Simulation summary

cristobalite-type BPO4 (I-4), neutral P vacancy, 48-atom cell by r²SCAN (remark: doubtful: the run may have ended in a false, metastable or unconverged electronic or spin state) → net magnetic moment of the simulation cell (spin only) 1 μB, largest single-site spin moment (m_max) 0.141 μB
TiMg₂SiO₆ (Cm, monoclinic), neutral Mg vacancy (6-fold site), 30 atoms per supercell by mBJ → net magnetic moment of the simulation cell (spin only) 2 μB, largest single-site spin moment (m_max) 0.658 μB
Ga₃InN₄ (P3m1, trigonal), neutral Ga vacancy (site 2 of 3), 32 atoms per supercell by LDA (remark: doubtful: the moment doesn't fit the electron count, so bands are partly filled on this k-mesh) → net magnetic moment of the simulation cell (spin only) 2.151 μB, largest single-site spin moment (m_max) 0.403 μB
beta-SiC, Ga substituting for Si, 1 in every 27 substituted by r2SCAN+D3(BJ)-ATM (remark: doubtful: the moment doesn't fit the electron count, so bands are partly filled on this k-mesh) → net magnetic moment of the simulation cell (spin only) 0.778 μB, largest single-site spin moment (m_max) 0.055 μB
Sc₄YN₅ (Immm, orthorhombic), Pb substituting for Sc (site 2 of 2), 1 in every 12 substituted by r²SCAN → net magnetic moment of the simulation cell (spin only) 1 μB, largest single-site spin moment (m_max) 0.205 μB
W₂SSe₃ (P3m1, trigonal), neutral W vacancy (next to 6 Se), 24 atoms per supercell by LDA → net magnetic moment of the simulation cell (spin only) 0.094 μB, largest single-site spin moment (m_max) 0.007 μB
rhombohedral Al4C3 (R-3m), Si substituting for Al (site 1 of 2), 1 in 16 by r²SCAN (remark: doubtful) → net magnetic moment of the simulation cell (spin only) 0.125 μB, largest single-site spin moment (m_max) 0.002 μB
Al₅GaP₆ (C222, orthorhombic), neutral Al-on-P antisite (next to 3 Al and 1 Ga), 24 atoms per supercell by PW91 (remark: doubtful: the moment doesn't fit the electron count, so bands are partly filled on this k-mesh) → net magnetic moment of the simulation cell (spin only) 0.580 μB, largest single-site spin moment (m_max) 0.062 μB
SiGe5N8 (Pm), neutral N vacancy (site 6 of 8), 28-atom cell by GGA-PBEsol (remark: doubtful) → net magnetic moment of the simulation cell (spin only) 0.167 μB, largest single-site spin moment (m_max) 0.019 μB
InAlGa2O6 (Cm), neutral Ga vacancy (site 2 of 2), 30-atom cell by r²SCAN → net magnetic moment of the simulation cell (spin only) 3 μB, largest single-site spin moment (m_max) 0.623 μB
Co₄NbTi (F-43m, cubic), Mo substituting for Nb, 1 in every 4 substituted by revPBE (remark: doubtful) → net magnetic moment of the simulation cell (spin only) 5.749 μB
GeSi5N8 (Pm), Ga substituting for Si (site 4 of 5), 20% Ga by r²SCAN → net magnetic moment of the simulation cell (spin only) 1 μB, largest single-site spin moment (m_max) 0.402 μB
Sn4Ge3Si5 (Cm), neutral Si vacancy (site 1 of 5), 36-atom cell by GGA-PBEsol (remark: doubtful) → net magnetic moment of the simulation cell (spin only) 0.147 μB, largest single-site spin moment (m_max) 0.013 μB
Hf₂Y₂O₇ (C2/m, monoclinic), neutral Hf vacancy, 33 atoms per supercell by r²SCAN → net magnetic moment of the simulation cell (spin only) 4 μB, largest single-site spin moment (m_max) 0.826 μB
Al₂MnTe₄ (I-42m, tetragonal), Ge substituting for Al, 1 in every 8 substituted by GGA-PBE (remark: doubtful) → net magnetic moment of the simulation cell (spin only) 0.086 μB, largest single-site spin moment (m_max) 4.143 μB
SnGeO₄ (Pc, monoclinic), Al substituting for Ge, 1 in every 4 substituted by RPBE → net magnetic moment of the simulation cell (spin only) 1 μB, largest single-site spin moment (m_max) 0.450 μB